Within LDA (VWN), hexagonal close-packed elemental rubidium (remark: doubtful: it includes the strain energy of another functional's geometry) is found to have an energy relative to bcc of 4.17 meV per atom.